Simulation summary

According to DD-r2SCAN, the Zn(Ga)–Sn(Ga) center in hexagonal GaN (energetically preferred configuration in each charge state) (remark: not checked against measurements) has a defect relaxation volume for q = 0 of 7.9 Å3, a slope of the defect formation energy versus biaxial strain in the (001) plane (tensile positive) for charge state 0 of -162 meV/%, a lowest slope of formation energy vs. tensile strain among defect orientations, uniaxial stress along [100], charge 0 of -56 meV/% and a strain derivative of the defect formation energy for uniaxial stress along [100] (tensile strain positive), charge state 0, maximum over defect orientations of -54 meV/%.
At the DFT-r2SCAN level, Nb on Hf's site next to interstitial F in monoclinic HfO2 (P21/c) (in its lowest form at each charge) (remark: not checked against measurements) shows a relaxation volume at charge +1, Fermi level at the top of the valence band of -3.7 Å3 and a relaxation volume for q = +1, EF at the CBM of -2.8 Å3.
At the DFT-r2SCAN level, an Ar(i) center in Al1 Ti1 (P4/mmm) (lowest-energy site, Ar coordinated by 1 Al and 4 Ti, host Al pushed off lattice sites) (remark: run without spin, though r2SCAN would give the crystal moments; rough, from a coarse k-mesh) shows a V_rel of 24.8 Å3.
At the DFT-r2SCAN level, interstitial F in Ta4N3 (I4/mmm) (another low site, F takes a site of N and pushes that atom out, F next to 5 Ta and 4 N, host N displaced off the lattice sites, 0.66 Å from the nearest ideal N site) (remark: rough, from a coarse k-mesh) shows a V_rel of 7.3 Å3.
At the DFT-HSE06 level, a Sc(Al) center in alpha-Al2O3 (R-3c) (energetically preferred configuration in each charge state) (remark: not checked against measurements) shows a relaxation volume at charge +1, Fermi level at the top of the valence band of 9.5 Å3 and a relaxation volume for q = +1, EF at the CBM of 17.7 Å3.
At the DFT-PBEsol level, the V(Ge)–Ta(Ge) center in rutile GeO2 (most stable configuration on the diffusion path) (remark: not checked against measurements) shows a relaxation volume at charge -3, Fermi level at the top of the valence band of 14.7 Å3 and a relaxation volume for q = -3, EF at the CBM of -10.0 Å3.
According to DFT-HSE06, Ti on B's site in BN (F-43m) (in its lowest form at each charge) (remark: not checked against measurements) has a relaxation volume at charge +1, Fermi level at the top of the valence band of 11.2 Å3, a relaxation volume for q = +1, EF at the CBM of 11.8 Å3, a dE_f/dε_∥ ((001) biaxial strain, tension positive, charge state +1, EF = E_VBM) of -442 meV/% and a slope of defect formation energy vs. tensile strain, uniaxial stress along [110], charge +1, Fermi level at the valence band edge of -223 meV/%.
At the DFT-HSE06 level, the Li(i)–Na(Zn) center in wurtzite ZnO (energetically preferred configuration in each charge state) (remark: not checked against measurements) shows a defect relaxation volume for q = 0 of 9.1 Å3, a slope of the defect formation energy versus biaxial strain in the (001) plane (tensile positive) for charge state 0 of -79 meV/% and a strain coefficient of the formation energy for uniaxial stress along [100], tension positive, charge state q = 0 of -22 meV/%.
According to DFT-r2SCAN, the N(O)–B(Si) center in sinoite (Si2N2O) (energetically preferred configuration in each charge state) (remark: not checked against measurements) has a relaxation volume at charge +1, Fermi level at the top of the valence band of -2.9 Å3 and a relaxation volume for q = +1, EF at the CBM of 7.7 Å3.
According to DD-r2SCAN, the N(i)–P(Si) center in 4H-SiC (energetically preferred configuration in each charge state) (remark: not checked against measurements) has a relaxation volume at charge +1, Fermi level at the top of the valence band of 8.6 Å3, a relaxation volume for q = +1, EF at the CBM of 9.1 Å3, a dE_f/dε_∥ ((001) biaxial strain, tension positive, charge state +1, EF = E_VBM) of -302 meV/%, a strain derivative of the defect formation energy for uniaxial stress along [100] (tensile strain positive), charge state +1, EF at the VBM, minimum over defect orientations of -191 meV/% and a formation energy change per unit tensile strain under [100] uniaxial stress, highest value over orientations, q = +1, EF at the valence band maximum of -3 meV/%.
According to DFT-HSE06, the Zr(Y)–Ca(Y) center in cubic Y2O3 (Ia-3) (energetically preferred configuration in each charge state) (remark: not checked against measurements) has a relaxation volume at charge -1, Fermi level at the top of the valence band of -2.4 Å3 and a relaxation volume for q = -1, EF at the CBM of -7.1 Å3.
At the DFT-r2SCAN level, the N(O)–F(O) center in zircon (ZrSiO4) (energetically preferred configuration in each charge state) (remark: not checked against measurements) shows a relaxation volume at charge +1, Fermi level at the top of the valence band of 3.8 Å3 and a relaxation volume for q = +1, EF at the CBM of 8.2 Å3.
According to DFT-PBEsol, the V(Be)–In(Be) center in wurtzite BeO (P63mc) (most stable configuration on the diffusion path) (remark: a rival form or path lies close; not checked against measurements) has a relaxation volume at charge -1, Fermi level at the top of the valence band of 15.4 Å3 and a relaxation volume for q = -1, EF at the CBM of 7.7 Å3.
At the DFT-r2SCAN level, the F(i)–Cl(O) center in monoclinic ZrO2 (P21/c) (energetically preferred configuration in each charge state) (remark: not checked against measurements) shows a defect relaxation volume for q = 0 of 8.5 Å3, a slope of the defect formation energy versus biaxial strain in the (001) plane (tensile positive) for charge state 0 of -121 meV/% and a strain coefficient of the formation energy for uniaxial stress along [100], tension positive, charge state q = 0 of -6 meV/%.
At the DFT-r2SCAN level, Cl diffusing interstitially in Ir1 O2 (P42/mnm) (kick-out configuration with Cl in place of O at the energy minimum, taken at the highest saddle for 3D migration, with 3 Ir and 6 O around Cl and host O away from the lattice positions) (remark: rough, from a coarse k-mesh) shows a V_rel of 12.2 Å3.
According to DFT-r2SCAN, the In(Sn)–Ga(Sn) center in tetragonal rutile SnO2 (energetically preferred configuration in each charge state) (remark: the pair may not be bound; not checked against measurements) has a relaxation volume at charge -2, Fermi level at the top of the valence band of 1.0 Å3, a relaxation volume for q = -2, EF at the CBM of -16.1 Å3, a dE_f/dε_∥ ((001) biaxial strain, tension positive, charge state -2, EF = E_VBM) of -34 meV/% and a slope of defect formation energy vs. tensile strain, uniaxial stress along [100], charge -2, Fermi level at the valence band edge of -7 meV/%.
According to DFT-HSE06, the Zn(Al)–Ca(Al) center in wurtzite AlN (energetically preferred configuration in each charge state) (remark: not checked against measurements) has a defect relaxation volume for q = 0 of 15.7 Å3, a slope of the defect formation energy versus biaxial strain in the (001) plane (tensile positive) for charge state 0 of -372 meV/%, a lowest slope of formation energy vs. tensile strain among defect orientations, uniaxial stress along [100], charge 0 of -133 meV/% and a strain derivative of the defect formation energy for uniaxial stress along [100] (tensile strain positive), charge state 0, maximum over defect orientations of -131 meV/%.
According to DFT-HSE06, the F(i)–Mg(Si) center in quartz (SiO2) (P3221) (energetically preferred configuration in each charge state) (remark: not checked against measurements) has a relaxation volume at charge -2, Fermi level at the top of the valence band of 23.1 Å3 and a relaxation volume for q = -2, EF at the CBM of -10.5 Å3.
At the DFT-r2SCAN level, Cl trapped at a vacancy of Ni in Ni3Si (Pm-3m) (Cl next to 4 Ni and 4 Si) (remark: rough, from a coarse k-mesh) shows a V_rel of 11.0 Å3.
According to DD-r2SCAN, the O(i)–Ge(La) center in hexagonal La2O3 (P-3m1) (energetically preferred configuration in each charge state) (remark: not checked against measurements) has a relaxation volume at charge -1, Fermi level at the top of the valence band of 7.0 Å3, a relaxation volume for q = -1, EF at the CBM of 6.5 Å3, a dE_f/dε_∥ ((001) biaxial strain, tension positive, charge state -1, EF = E_VBM) of 112 meV/%, a strain derivative of the defect formation energy for uniaxial stress along [100] (tensile strain positive), charge state -1, EF at the VBM, minimum over defect orientations of 14 meV/% and a formation energy change per unit tensile strain under [100] uniaxial stress, highest value over orientations, q = -1, EF at the valence band maximum of 25 meV/%.
According to DFT-HSE06, interstitial Pt in zinc-blende GaAs (F-43m) (in the lowest form on its migration path) (remark: the same calculation in r2SCAN missed its lab check) has a defect relaxation volume for q = 0 of 16.7 Å3.
At the DFT-HSE06 level, La on Ca's site next to O on F's site in CaF2 (Fm-3m) (in its lowest form at each charge) (remark: not checked against measurements) shows a relaxation volume at charge +1, Fermi level at the top of the valence band of 12.1 Å3 and a relaxation volume for q = +1, EF at the CBM of 24.3 Å3.
At the DFT-r2SCAN level, the Fe(i)–In(Si) center in diamond cubic Si (energetically preferred configuration in each charge state) shows a relaxation volume at charge +1, Fermi level at the top of the valence band of 16.0 Å3, a relaxation volume for q = +1, EF at the CBM of 13.2 Å3, a minimum dE_f/dε over defect orientations for biaxial tensile strain in the (001) plane, q = +1, EF at the VBM of -134 meV/%, a maximum dE_f/dε over defect orientations for biaxial tensile strain in the (001) plane, q = +1, EF at the VBM of -99 meV/%, a strain derivative of the defect formation energy for uniaxial stress along [110] (tensile strain positive), charge state +1, EF at the VBM, minimum over defect orientations of -73 meV/% and a formation energy change per unit tensile strain under [110] uniaxial stress, highest value over orientations, q = +1, EF at the valence band maximum of -20 meV/%.
At the DFT-HSE06 level, Ga on Hf's site next to Ta on Hf's site in HfZrO4 (Pc) (an ordered alloy, in its lowest form at each charge) (remark: not checked against measurements) shows a defect relaxation volume for q = 0 of -4.2 Å3, a slope of the defect formation energy versus biaxial strain in the (001) plane (tensile positive) for charge state 0 of 59 meV/% and a strain coefficient of the formation energy for uniaxial stress along [100], tension positive, charge state q = 0 of -19 meV/%.